First-principles data

compound; case; theory; theoretical bandgap (at the transition state) [eV]
wurtzite GaN with Ca on 4.17% of the cation sites and Ta on 2.08% of the cation sites; stress-free, one quasi-random Ga45Ca2TaN48 cell, lowest unconstrained path found for polarization reversal in 48 formula units; HSE06 on r2SCAN+rVV10 geometries; 2.81